Calculated properties

compound; space group; system; method; remark; result
NbO; Pm-3m; +2% biaxial strain in the (001) plane; r2SCAN meta-GGA; -; "density of states N(E) averaged over approximately E_F ± 0.2 eV 0.353 states/eV per atom; strain energy E_s 18.15 meV per atom; average in-plane stress (σ_xx + σ_yy)/2 (tensile > 0) 11.13 GPa"
Al₃P₂As; P3m1, #156; -; DFT (PBEsol); without LO-TO splitting; top zone-centre optical mode 434 cm⁻¹